First-principles data

r2SCAN meta-GGA predicts that AlCo2Fe2(001) surface (I4/mmm, #139) has a surface energy of 2.49 J/m².

r2SCAN meta-GGA gives N5Zr8(023) surface (C2/m, #12) a surface energy of 2.22 J/m².

r2SCAN meta-GGA predicts that F3Mg3N(210) surface (Pm-3m, #221) has a surface energy of 1.42 J/m².

r2SCAN+rVV10 gives Ag2HgPbSSe3(001) surface (Cm, #8) a surface energy of 0.35 J/m².

r2SCAN meta-GGA gives CoTe2Y6(011) surface (Amm2, #38) a surface energy of 0.63 J/m².

r2SCAN meta-GGA gives ordered Au2Se0.0625S0.9375(211) surface (P-43m, #215) (remark: may be polar) a surface energy of 0.57 J/m².

r2SCAN meta-GGA predicts that Bi4MgO8(01-1) surface (P-1, #2) (remark: may be polar) has a surface energy of 0.55 J/m².

r2SCAN meta-GGA gives the (012) surface of YNbN2 (Pnma) a surface energy of 1.87 J/m².

r2SCAN meta-GGA predicts that the (116) surface of HfIr2 (I41/amd) has a surface energy of 2.56 J/m².

r2SCAN+rVV10 predicts that antiperovskite CInSc3(100) surface has a surface energy of 1.76 J/m².

r2SCAN meta-GGA predicts that Li2MgSe4Si(010) surface (Pmn21, #31) has a surface energy of 0.23 J/m².

r2SCAN meta-GGA gives Fe3MnTa2(20-23) surface (P63/mmc, #194) a surface energy of 2.95 J/m².

r2SCAN meta-GGA gives O8SnTi3(102) surface (P2/m, #10) a surface energy of 0.77 J/m².

r2SCAN meta-GGA predicts that As2CaPd5(121) surface (Immm, #71) has a surface energy of 0.99 J/m².

r2SCAN meta-GGA predicts that K2O3Zr(010) surface (Pnma, #62) has a surface energy of 0.49 J/m².

r2SCAN meta-GGA gives BCaNi4(20-21) surface (P6/mmm, #191) (without spin polarization) a surface energy of 1.92 J/m².

r2SCAN+rVV10 predicts that the (110) surface of HfZrC2 (P4/mmm) has a surface energy of 2.05 J/m².

r2SCAN meta-GGA gives AgCuSnTe4Zn(213) surface (I-4, #82) (remark: may be polar) a surface energy of 0.37 J/m².

r2SCAN meta-GGA gives Al2HfO5(110) surface (Cmcm, #63) a surface energy of 1.30 J/m².

r2SCAN meta-GGA gives Al2Li3(01-15) surface (R-3m, #166) a surface energy of 0.86 J/m².

r2SCAN meta-GGA gives Na2Nd2O6Pt(111) surface (C2, #5) (remark: may be polar) a surface energy of 1.40 J/m².

r2SCAN meta-GGA gives AlLa3S6(221) surface (Cmc21, #36) a surface energy of 0.58 J/m².

r2SCAN meta-GGA predicts that the (102) surface of Ca4OsN4 (P-1) has a surface energy of 0.88 J/m².

r2SCAN meta-GGA predicts that ordered Mg0.5Zn0.5O(130) surface (Pmc21, #26) has a surface energy of 1.33 J/m².

r2SCAN meta-GGA predicts that Bi17GaIn6O36(2-10) surface (P1, #1) has a surface energy of 0.37 J/m².

RPBE predicts that the (2-10) surface of Pd13Sn2 (P-1) has a surface energy of 1.02 J/m².

r2SCAN meta-GGA predicts that the (10-10) surface of SrPt3Al2 (P6/mmm) has a surface energy of 1.51 J/m².

r2SCAN+rVV10 predicts that CuTeTl(100) surface (P4/nmm, #129) (remark: perhaps lowered by a distortion) has a surface energy of 0.26 J/m².

r2SCAN meta-GGA gives the (110) surface of Rh2ZnSi (Fm-3m) a surface energy of 1.36 J/m².

r2SCAN+rVV10 predicts that AgBr3Pb(021) surface (Cmcm, #63) has a surface energy of 0.31 J/m².

r2SCAN meta-GGA predicts that Co5Sc6(100) surface (Immm, #71) has a surface energy of 1.75 J/m².

r2SCAN meta-GGA gives Ir2MgTa(101) surface (I4/mmm, #139) a surface energy of 2.42 J/m².